Computed values

Within HSE06, Ir_W in WAs2 (C2/m) (1 in 12) is found to have a substitution energy of 0.26 eV.
Within HSE06, a neutral Ca interstitial in Ca2Rh3AlSi4 (P-4m2) (30-atom cell, from the pure elements) (remark: doubtful: it includes the strain energy of another functional's geometry) is found to have a formation energy of 2.85 eV.